Q: What does vdW-DF-cx give for the Mn$_{Ru}$ defect (next to 1 Ge, 6 Ru and 6 Si) in Ru$_{4}$GeSi$_{3}$ (space group R3, No. 146) (25% Mn)?
A: The net spin magnetisation per cell is 0.995 Bohr magnetons and the largest single-site spin moment (m$_{max}$) is 1.071 Bohr magnetons.

Task: estimate the DFT-PBEsol result for the neutral v$_{Ti}$ defect (site 2 of 2) in HfTi$_{2}$GeO$_{8}$ (space group Pmmm, No. 47) (36-atom cell) (remark: doubtful: the moment doesn't fit the electron count, so bands are partly filled on this k-mesh).
Answer: net spin magnetisation per cell 3.772 Bohr magnetons and largest single-site spin moment (m$_{max}$) 0.288 Bohr magnetons

Q: What does DFT-PBEsol give for the neutral Li$_{i}$ defect in GaAl$_{2}$N$_{3}$ (space group P3m1, No. 156) (24-atom cell) (remark: doubtful)?
A: The net spin magnetisation per cell is 0.166 Bohr magnetons and the largest single-site spin moment (m$_{max}$) is 0.001 Bohr magnetons.

Q: What does DFT (LDA) give for the Ag$_{Zn}$ defect (site 2 of 5) in MgZn$_{5}$O$_{6}$ (space group P3m1, No. 156) (1 in 15) (remark: doubtful)?
A: The net spin magnetisation per cell is 0.335 Bohr magnetons and the largest single-site spin moment (m$_{max}$) is 0.103 Bohr magnetons.

Q: What does DFT (LDA) give for the neutral v$_{Te}$ defect (next to 3 As) in Ge$_{2}$As$_{2}$Te$_{5}$ (space group P$\bar{3}$m1, No. 164) (36-atom cell) (remark: doubtful: the moment doesn't fit the electron count, so bands are partly filled on this k-mesh)?
A: The net spin magnetisation per cell is 1.514 Bohr magnetons and the largest single-site spin moment (m$_{max}$) is 0.290 Bohr magnetons.

Q: What does WC give for the neutral Se$_{Ga}$ defect in a sheet of gallium selenide (36-atom cell)?
A: The net spin magnetisation per cell is 1 Bohr magnetons and the largest single-site spin moment (m$_{max}$) is 0.366 Bohr magnetons.

Q: What does DFT-PBE give for the neutral Ti$_{i}$ defect in tetragonal barium titanate (space group P4mm, No. 99) (under -1% of biaxial strain in the (001) plane, 40-atom cell) (remark: doubtful)?
A: The net spin magnetisation per cell is 2.004 Bohr magnetons.

Q: What does DFT-PBEsol give for the Bi$_{Zr}$ defect in Ba$_{2}$TiZrO$_{6}$ (space group Fm$\bar{3}$m, No. 225) (1 in 4) (remark: doubtful)?
A: The net spin magnetisation per cell is 0.406 Bohr magnetons and the largest single-site spin moment (m$_{max}$) is 0.087 Bohr magnetons.

Q: What does DFT-PBEsol give for a neutral Sb vacancy in In3PAsSb (space group P3m1) (24-atom cell) (remark: doubtful)?
A: The net spin magnetisation per cell is 0.432 Bohr magnetons and the largest single-site spin moment (m$_{max}$) is 0.043 Bohr magnetons.

Task: estimate the DFT-PBEsol result for the neutral v$_{Ga}$ defect (next to 3 As and 1 P) in CuPt-ordered Ga$_{2}$PAs (space group R3m, No. 160) (28-atom cell) (remark: doubtful).
Answer: net spin magnetisation per cell 0.000 Bohr magnetons and largest single-site spin moment (m$_{max}$) 0.000 Bohr magnetons

Q: What does revPBE give for the N$_{O}$ defect (site 3 of 3) in BST50 (space group Amm2, No. 38) (16.7% N)?
A: The net spin magnetisation per cell is 1 Bohr magnetons and the largest single-site spin moment (m$_{max}$) is 0.811 Bohr magnetons.

Task: estimate the PBE+D3 result for the neutral v$_{F}$ defect in H$_{4}$PF (space group P6$_{3}$mc, No. 186) (36-atom cell).
Answer: net spin magnetisation per cell 1 Bohr magnetons and largest single-site spin moment (m$_{max}$) 0.232 Bohr magnetons

Q: What does DFT (LDA) give for a neutral In vacancy (site 3 of 3) in In3GaO6 (space group R3) (40-atom cell)?
A: The net spin magnetisation per cell is 3 Bohr magnetons and the largest single-site spin moment (m$_{max}$) is 0.501 Bohr magnetons.

Q: What does DFT-PBEsol give for a neutral Sn vacancy (site 3 of 3) in Hf2ZrSn3N8 (space group P1) (28-atom cell) (remark: doubtful)?
A: The net spin magnetisation per cell is 4 Bohr magnetons.

Task: estimate the WC result for the neutral v$_{Ti}$ defect (site 1 of 2) in CaTi$_{4}$P$_{6}$O$_{24}$ (space group R$\bar{3}$, No. 148) (35-atom cell).
Answer: net spin magnetisation per cell 4 Bohr magnetons and largest single-site spin moment (m$_{max}$) 0.544 Bohr magnetons

Q: What does PBE+D3 give for Pb substituting for Al in AlSb (space group Cmc21) (under +1.2% of biaxial strain in the (11-20) plane, 1 in 16) (remark: doubtful)?
A: The net spin magnetisation per cell is 0.129 Bohr magnetons and the largest single-site spin moment (m$_{max}$) is 0.026 Bohr magnetons.

Q: What does PBEsol+D3(BJ) give for N substituting for O (next to 1 Ge and 2 Sn) in SnGeO4 (space group Cmmm) (1 in 16)?
A: The net spin magnetisation per cell is 1 Bohr magnetons and the largest single-site spin moment (m$_{max}$) is 0.702 Bohr magnetons.

Q: What does DFT-PBE give for a vanadium dopant on a Ti site (site 1 of 3) in SrPb$_{2}$Ti$_{3}$O$_{9}$ (space group P4mm, No. 99) (16.7% V) (remark: doubtful: the moment doesn't fit the electron count, so bands are partly filled on this k-mesh)?
A: The net spin magnetisation per cell is 0.837 Bohr magnetons and the largest single-site spin moment (m$_{max}$) is 0.721 Bohr magnetons.

Task: estimate the DFT-HSE06 result for P substituting for Se (site 1 of 3) in InGa3Se3S (space group P3m1) (1 in 12) (remark: doubtful).
Answer: net spin magnetisation per cell 0.500 Bohr magnetons and largest single-site spin moment (m$_{max}$) 0.118 Bohr magnetons

Task: estimate the revPBE result for Ti substituting for Ta in Ta2O5 (space group Cmmm) (1 in 8) (remark: doubtful).
Answer: net spin magnetisation per cell 0.117 Bohr magnetons and largest single-site spin moment (m$_{max}$) 0.013 Bohr magnetons

Q: What does rev-vdW-DF2 give for the P$_{S}$ defect in Mo$_{2}$STe$_{3}$ (space group P$\bar{3}$m1, No. 164) (16.7% P) (remark: doubtful)?
A: The net spin magnetisation per cell is 0.122 Bohr magnetons and the largest single-site spin moment (m$_{max}$) is 0.023 Bohr magnetons.

Q: What does DFT (LDA) give for the As$_{Se}$ defect in MoSeTe (space group P$\bar{6}$m2, No. 187) (1 in 8) (remark: doubtful)?
A: The net spin magnetisation per cell is 0.000 Bohr magnetons and the largest single-site spin moment (m$_{max}$) is 0.000 Bohr magnetons.

Task: estimate the DFT-r2SCAN result for the Hg$_{B}$ defect in cristobalite-like boron phosphate (1 in 8).
Answer: net spin magnetisation per cell 1 Bohr magnetons and largest single-site spin moment (m$_{max}$) 0.193 Bohr magnetons

Q: What does DFT-PBE give for a neutral P interstitial in Al3GaP4 (space group P-43m) (32-atom cell)?
A: The net spin magnetisation per cell is 0.926 Bohr magnetons and the largest single-site spin moment (m$_{max}$) is 0.133 Bohr magnetons.